We ran DFT (r2SCAN) on Ga substituting for Ge in Ag2ZnGeSe4 (space group I-4) (1 in 5) and found that its substitution energy E_sub is -0.46 eV.
When substitutional carbon on the nitrogen site (CN) in filled beta-Mn-type Mo3Pd2N (1 out of 4) is calculated with DFT-PBEsol, the substitution energy E_sub is 1.14 eV.
We ran mBEEF on substitutional cadmium on the palladium site (CdPd) in tetragonal Pd2AuAl (space group P4/mmm) (1 out of 16) (remark: doubtful: it includes the strain energy of another functional's geometry) and found that its substitution energy E_sub is 1.32 eV.
We ran rVV10 on substitutional bismuth on the platinum site (Bi_Pt) (site 3 of 3) in trigonal VPt3Se5Te3 (space group P3m1) (1 out of 9) and found that its substitution energy E_sub is 1.39 eV.
We ran DFT (r2SCAN) on substitutional niobium on the tantalum site (NbTa) in tetragonal TaMnPt2 (space group P4/mmm) (1 out of 8) and found that its substitution energy E_sub is 0.00 eV.
We ran hybrid DFT (HSE06) on substitutional silver on the mercury site (AgHg) in tetragonal Cd2Hg2SeTe3 (space group P-4m2) (1 out of 8) (remark: doubtful: it includes the strain energy of another functional's geometry) and found that its substitution energy E_sub is 0.82 eV.
We ran r²SCAN+SOC on substitutional palladium on the lead site (PdPb) in orthorhombic PbO2 (lead dioxide) (space group Pnma) (1 out of 8) (remark: doubtful: it includes the strain energy of another functional's geometry) and found that its substitution energy E_sub is 1.58 eV.
We ran DFT-PBEsol on substitutional vanadium on the niobium site (site 3 of 6) in orthorhombic HfNb6MoN8 (space group Pmm2) (1 out of 12) and found that its substitution energy E_sub is 0.43 eV.
We ran DFT-PBEsol on substitutional lead on the germanium site (PbGe) (site 2 of 3) in tetragonal SnGe6Si (space group I-4) (1 out of 24) and found that its substitution energy E_sub is 0.91 eV.
We ran optB86b-vdW on substitutional bismuth on the niobium site (BiNb) (site 2 of 2) in hexagonal NbSe2 (niobium diselenide) (space group P6_3/mmc) (1 out of 12) (remark: doubtful: it includes the strain energy of another functional's geometry) and found that its substitution energy E_sub is 3.43 eV.
We ran DFT (r2SCAN) on Zr substituting for Ti (14-fold site) in Ti (space group P6/mmm) (1 in 36) and found that its substitution energy E_sub is 0.29 eV.
When substitutional selenium on the tellurium site (Se_Te) (site 2 of 4) in trigonal W3VS4Te4 (space group P3m1) (1 out of 16) is calculated with MACE-MPA-0 (machine-learned potential) (remark: doubtful: it includes the strain energy of another functional's geometry), the substitution energy E_sub is -0.89 eV.
We ran r²SCAN+SOC on substitutional boron on the tin site (BSn) in kesterite CZTSe (space group I-4) (1 out of 4) (remark: doubtful: it includes the strain energy of another functional's geometry) and found that its substitution energy E_sub is 1.38 eV.
When substitutional antimony on the tellurium site (SbTe) (site 2 of 5) in monoclinic Pb5Cd2Se2Te5 (space group Cm) (1 out of 15) is calculated with DFT-PBEsol, the substitution energy E_sub is 1.15 eV.
We ran HSE06+D3(BJ) on substitutional germanium on the sulfur site (GeS) (site 3 of 3) in monoclinic HfS3 (hafnium trisulfide) (space group P2_1/m) (1 out of 24) and found that its substitution energy E_sub is 4.87 eV.
We ran DFT (r2SCAN) on Sn substituting for Be in zinc-blende BeS (space group F-43m) (1 in 27) and found that its substitution energy E_sub is 5.33 eV.
We ran DFT (r2SCAN) on substitutional indium on the magnesium site (InMg) in cubic MgPd2Ga (space group Fm-3m) (1 out of 8) and found that its substitution energy E_sub is 0.81 eV.
We ran hybrid DFT (HSE06) on substitutional tellurium on the selenium site (TeSe) (6-fold site) in tetragonal Sc6ZrSe8 (space group I4/mmm) (1 out of 16) and found that its substitution energy E_sub is 1.34 eV.
We ran SevenNet-l3i5 (machine-learned potential) on substitutional nickel on the platinum site (NiPt) in orthorhombic NbPt2 (space group Immm) (1 out of 18) and found that its substitution energy E_sub is 0.62 eV.
We ran PET-OMat-S (machine-learned potential) on substitutional germanium on the copper site (GeCu) in chalcopyrite CuBSe2 (space group I-42d) (1 out of 10) and found that its substitution energy E_sub is 2.34 eV.
We ran SOGGA on substitutional copper on the iron site (CuFe) in rhombohedral Sc3Fe2Co7 (space group R-3m) (1 out of 6) (remark: doubtful: it includes the strain energy of another functional's geometry) and found that its substitution energy E_sub is 0.26 eV.
When substitutional carbon on the oxygen site (CO) in cubic SrCu7O12 (space group Im-3) (1 out of 24) is calculated with SevenNet-0 (machine-learned potential), the substitution energy E_sub is 1.45 eV.
When substitutional aluminum on the gallium site (AlGa) in orthorhombic InGaAsSb (space group Pmn2_1) (1 out of 8) is calculated with vdW-DF2, the substitution energy E_sub is -0.52 eV.
We ran DFT-PBEsol on substitutional copper on the gold site (CuAu) (next to 6 Al) in orthorhombic Sr2Au5Al5 (space group Pmmm) (1 out of 10) and found that its substitution energy E_sub is 0.79 eV.
When substitutional zirconium on the titanium site (ZrTi) in tetragonal HfTiN2O (space group I4mm) (1 out of 5) is calculated with DFT (r2SCAN), the substitution energy E_sub is -0.54 eV.
We ran r²SCAN+rVV10 on substitutional manganese on the zinc site (MnZn) in zinc silicate phase II (1 out of 12) and found that its substitution energy E_sub is -0.53 eV.
We ran PET-OMat-S+D3(BJ) (machine-learned potential) on Ca substituting for Cu in stannite Cu2ZnGeS4 (space group I-42m) (1 in 10) and found that its substitution energy E_sub is -2.05 eV.
We ran PET-OMat-S (machine-learned potential) on Ag substituting for Se (site 2 of 3) in HfSe3 (space group P21/m) (1 in 24) (remark: doubtful: it includes the strain energy of another functional's geometry) and found that its substitution energy E_sub is 0.63 eV.
We ran hybrid DFT (HSE06) on Cd substituting for Zn (site 2 of 4) in Hg2Zn4S3Se3 (space group P1) (1 in 8) (remark: doubtful: it includes the strain energy of another functional's geometry) and found that its substitution energy E_sub is 0.25 eV.
When substitutional tin on the antimony site (SnSb) in tetragonal Li3SbS4 (lithium thioantimonate) (space group I-42m) (1 out of 8) is calculated with r²SCAN+rVV10, the substitution energy E_sub is 0.72 eV.
We ran hybrid DFT (HSE06) on substitutional chlorine on the tellurium site (ClTe) (next to 2 Pb and 4 Sn) in orthorhombic PbSn3Te4 (space group Cmmm) (1 out of 16) and found that its substitution energy E_sub is 0.02 eV.
When Pd substituting for Pt (next to 6 Mg and 3 Sc) in MgScPt (space group P31m) (1 in 18) is calculated with MS0 (remark: doubtful: it includes the strain energy of another functional's geometry), the substitution energy E_sub is 0.71 eV.